First-principles data

| formula | symmetry | system | method | remark | result |
|---|---|---|---|---|---|
| hexagonal La2O3 | P-3m1 | Hf on La's site, with the pure elements as reservoirs | HSE | a hybrid suits this metal reservoir poorly; not checked against measurements | formation energy (EF = Eg/2) -0.31 eV; most stable charge state with the Fermi level at midgap 1 e; formation energy in the +1 charge state with the Fermi level at the valence band maximum -2.95 eV |
| HfZrO4 | #4 | H_O, ordered alloy, Wyckoff position 2a, neighbors: 2 Zr + 1 Hf + 1 O, mean distance 2.21 Å, elemental reservoirs | r2SCAN with HSE06 band edges | not checked against measurements | formation energy (EF = Eg/2) 4.03 eV; most stable charge state with the Fermi level at midgap 1 e |